First-principles data

According to rev-vdW-DF2, CH3CH2NHCH3 on Ru(0001) (remark: this method missed its lab check) has an E_ad (negative = bound) of -1.42 eV and a formation energy referenced to gas-phase CH4, NH3 and H2 of 1.01 eV.
At the r2SCAN+rVV10//rev-vdW-DF2 level, the SiHCl3 adsorbate on the Co/Si-terminated CoSi2(110) facet (remark: the same calculation in rev-vdW-DF2 missed its lab check; some starts fell apart, so it may be short-lived) shows an E_ad (negative = bound) of -0.48 eV and a formation energy referenced to gas-phase HCl, SiH4 and H2 of -3.01 eV.
At the HSE06-D3//r2SCAN+rVV10 level, O3 precursor or reactant on a fluorinated hexagonal wurtzite ZnO(10-10) surface with 11.9 fluorine atoms per nm² (0.75 intact molecules per nm²) (remark: not checked against measurements; the surface is metastable, as it has a lower form) shows an energy of adsorption, negative when adsorption is favorable of -0.18 eV.
According to r2SCAN+rVV10, HF on CH3-terminated Si(111), all top-layer Si dangling bonds capped by CH3 (0.87 intact molecules per nm²) (remark: not checked against measurements) has an energy of adsorption, negative when adsorption is favorable of -0.16 eV.